DFT (LDA) run on K2MgZnF6 (Fm-3m) finished: volume = 12.5 Å³/atom